DFT results

r2SCAN with HSE06 band edges run on GaAs (gallium arsenide), Liᵢ center finished: donor level (0/+) below E_c = 0.01 eV
r2SCAN+rVV10 run on ordered Ba₀.₇₅Sr₀.₂₅S(0 0 1) surface in P4/mmm, terminated by SrS over BaS and, on the other side, terminated by BaS over BaS and BaS finished: mean E_surf = 0.53 J/m^2, filled surface-state position with respect to the VB maximum = 0.17 eV, azimuthally averaged mean surface stress (tensile > 0) = 0.8 N/m
r2SCAN run on Ge0.333Si2.667N4 in P63/m, random alloy finished: mixing enthalpy = 3.5 meV atom⁻¹, symmetric Margules parameter W = 0.083 eV per shared site, ρ_calc = 3.47 g cm⁻³, excess volume relative to Vegard's law = -0.1 %
r2SCAN+rVV10 run on SnSO₄ (stannous sulfate) in Pnma, (1 0 1) surface, terminated by a half-occupied layer of Sn over 2 O, from the bulk band edges finished: VBM depth below vacuum = 6.67 eV
r2SCAN+U+rVV10 run on sodium molybdenum chloride (NaMo₆Cl₁₃) in P1̄, (1 0 0) surface, terminated by Na over Cl, from the bulk band edges finished: electron affinity χ = 3.83 eV
r2SCAN run on TaSb2 in C2/m, (20-1) surface, ending in Sb over Sb and Ta finished: outward displacement of the outermost Sb atoms relative to the slab centre = -0.01 angstrom
r2SCAN run on LaMg4Cu in P-62m, (10-10) surface, ending in Mg over La finished: surface energy per unit area = 1.01 J/m^2
r2SCAN run on Ba₆NiPd intermetallic in P3̄1c, (0001) surface, terminated by a half-occupied layer of Pd over 3 Ba finished: outward displacement of the outermost Pd atoms relative to the slab centre = -0.41 angstrom
r2SCAN run on V3Co20B6 in Fm-3m, (110) surface, ending in V3Co6B2 over Co finished: vacuum work function = 4.47 eV
r2SCAN+rVV10 run on rock-salt SrS in Fm-3m, (110) surface, ending in SrS over SrS finished: surface energy per unit area = 1.05 J/m^2
r2SCAN+rVV10 with HSE06 band edges run on thallium dysprosium selenide (TlDySe₂) in R3̄m, Se_Tl center (remark: further charges may be stable) finished: ZPL position for hole capture by a center of charge -3 = 0.91 eV, relaxation energy E_rel (hole capture, initial charge -3) = 0.54 eV, average phonon energy for hole capture in charge state -3 = 15 meV, lower bound on the HR factor for hole capture at charge -3 = 35.1, classical energy barrier for hole capture by multiphonon emission at charge -3 = 0.06 eV
r2SCAN with HSE06 band edges run on Ge (germanium), Se_Ge center (remark: further charges may be stable) finished: number of unpaired spins in charge state +2 = 0.00, number of unpaired spins in charge state +1 = 1, number of unpaired spins in charge state 0 = 0.00